First-principles data

## near-interface N-Si2 dangling bond in the Si3N4/Si(001) system, 4.4 Å into the amorphous Si3N4 from interface 1, total charge 0, reaction: N• + H2 → N-H + H
RPBE results
remark: one path at one site in one model; the products have a lower arrangement; not checked against measurements
reverse barrier: 0.27 eV

## H-transfer step from adsorbed CHC(O)O to the Ru(10-15) surface, CHC(O)O* → CC(O)O* + H*
harmonic transition-state theory on r2SCAN+rVV10//rev-vdW-DF2 results
remark: the same calculation in rev-vdW-DF2 missed its lab check on barriers
log10 k_fwd (s⁻¹) at 200 °C: 11.0
log10 k_fwd (s⁻¹) at 300 °C: 11.4
log10 k_fwd (s⁻¹) at 400 °C: 11.7
300 °C reverse rate constant per site at unit coverages, log10(k/s⁻¹): 4.7

## isolated Pt adatom on free-standing 1H-phase monolayer MoS2 with one S vacancy in the top surface, strained biaxially by +2% (tensile), where it lands from below
r2SCAN+rVV10 results
Bader charge of Pt: 0.09 e
Hirshfeld-partitioned spin magnetization on Pt: 0.00 Bohr magnetons
total spin moment M_tot: 0 Bohr magnetons
nearest-neighbour Pt–S distance: 2.26 Å
nearest-neighbour Pt–Mo distance: 2.65 Å

## W in place of one Sc atom in the top plane of the Sc-terminated ScSi(010) surface, axes c < a < b
rev-vdW-DF2 results
height of the tungsten atom over the uppermost atoms of the pristine surface: -0.41 Å
displacement Δr of W from its nominal lattice site: 0.41 Å
shortest W–Si distance: 2.63 Å
shortest W–Sc distance: 2.87 Å
Bader charge on W: -0.03 e
largest shift in a host atom's position: 0.09 Å

## Si/C co-substituted wurtzite Al0.67Sc0.33N (2.08% of cation sites Si, 2.08% of anion sites C), stress-free, one quasi-random Al31Sc16SiCN47 cell
DFT-PBEsol results
remark: the same calculation in r2SCAN+rVV10 missed its lab check
electromechanical coupling coefficient k_t²: 23.8 %

## P-doped amorphous SiO2 (PSG) with eight Si atoms for every P atom (simulation cell Si32P4O74), one CO2 molecule, at one cell's bottleneck, in a ring of 7 Si, 1 P and 8 O atoms, centred 2.04 Å from the nearest atom of the undisturbed glass, closest contact C to O 2.48 Å
PBE0-D3(BJ) on r2SCAN+rVV10 geometries results
remark: not checked against measurements; the glass is a bond-switching model
gas permeation barrier, taken as the maximum insertion energy along the easiest path through the glass with respect to the free gas: 1.15 eV
energy barrier for diffusion along the easiest path through the glass (highest point minus lowest-energy site): 1.54 eV

## vacuum-separated ZrO2 (-101) slab containing 8 cation layers and constructed from the monoclinic structure (space group P21/c), with 3 H2O taken up on each face per 35 Å² cell
r2SCAN on r2SCAN+rVV10 geometries results
remark: the same calculation in r2SCAN+rVV10 missed its lab check
surface energy per unit area (mean of both faces, relative to the crystal and free H2O at 0 K): -0.32 J/m2
ΔE_ads per H2O vs. the bare slab (exothermic if negative): -1.317 eV

## gaseous α-terpinene, name: 1-isopropyl-4-methyl-1,3-cyclohexadiene
binary-encounter-Bethe (BEB) theory on Hartree-Fock orbitals with an ωB97M-V threshold results
maximum total electron-impact ionization cross section: 24.1 Å²

## bare Mo(110), surface Mo atom (bonded to 10 Mo, and to 2 C and W of the adsorbate; 0.1 Å above the adsorbate-free surface's top heavy atom) beside intact adsorbed W(CO)6, coverage 0.89 per nm²
r2SCAN on r2SCAN+rVV10 geometries results
remark: partly dissociated, with a bond stretched by over 18%
Mo Bader charge (ground state): 0.47 e
final-state Bader charge of Mo, including the core-hole charge: -0.01 e

## gas-phase ion-pair formation e⁻ + Ga(NEtMe)2 → Ga(NEtMe)⁺ + NEtMe⁻ + e⁻
ωB97M-V//ωB97X-D3(BJ) results
remark: not checked against measurements
thermochemical threshold Eth(0 K): 7.66 eV

## the reaction cyclo[C(CH2CH3)(SiI2)CHCHCHCH]* → cyclo[C(CH2CH3)(SiI)CHCHCHCH]* + I* on Ni-terminated δ-Ni2Si(100) (axes b < a < c)
optB88-vdW//rev-vdW-DF2 results
remark: the same calculation in rev-vdW-DF2 missed its lab check
energy barrier for the surface reaction from the adsorbed initial state: 0.17 eV

## alpha-As2Te3, F_Te, on the 4i site with 3 As neighbours at a mean 2.82 Å
DD-RSH-CAM results
remark: spin-orbit coupling matters here, and is left out; this method missed its lab check
charge-state transition level (1+/1−) referenced to the VBM: 0.45 eV
charge-state transition level (1+/1−) under the CBM: 0.15 eV